Simulation summary

[r2SCAN+D3(BJ)] triclinic BiSbSe4 (P-1, no. 2): mh* (harmonic average over directions) = 0.812 m_0
[DFT-r2SCAN] monoclinic K4NiPdS4 (C2/m, no. 12) (remark: doubtful): mh* (harmonic average over directions) = 2.838 m_0
[HISS] monoclinic C12H8AgN5O3 (C2, no. 5), 1 GPa (remark: doubtful): mh* (harmonic average over directions) = 4.434 m_0
[PBEsol+D3(BJ)] triclinic C16H12O2S9 (P-1, no. 2): mh* (harmonic average over directions) = 3.481 m_0
[rev-vdW-DF2] trigonal In5Ga3Se8 (P3m1, no. 156) (remark: doubtful: the gap is so narrow that the bands may be inverted): mh* (harmonic average over directions) = 0.111 m_0
[DFT-r2SCAN] monoclinic BiAs3Se6 (P21/m, no. 11), (001) plane strained biaxially by +1.5%: mh* (harmonic average over directions) = 0.682 m_0, strain-induced change in total energy = 2.030 meV/atom, avg. in-plane stress (+ = tension) = 0.820 GPa
[DFT-r2SCAN] monoclinic MoMnBr5 (C2/c, no. 15) (remark: doubtful): mh* (harmonic average over directions) = 2.001 m_0
[DFT-PBEsol] monoclinic Zr4Fe2Pt2SbAs3 (C2, no. 5): mh* (harmonic average over directions) = 1.124 m_0
[rev-vdW-DF2] bismuthinite (bismuth(III) sulfide) (Pnma, no. 62), (100) in-plane biaxial strain of +3%, no out-of-plane cell relaxation: mh* (harmonic average over directions) = 1.808 m_0, strain-induced change in total energy = 13.07 meV/atom, avg. in-plane stress (+ = tension) = 2.666 GPa
[DFT-PBEsol] monoclinic RbNbCl6 (C2/m, no. 12), cell parameters taken from RbVCl6: mh* (harmonic average over directions) = 1.065 m_0
[GLLB-SC] Ga5Sb3Se3 (Pmm2): mh* (harmonic average over directions) = 0.206 m_0
[TASK] C6H18Cr2N12 (R-3) (remark: doubtful): mh* (harmonic average over directions) = 7.275 m_0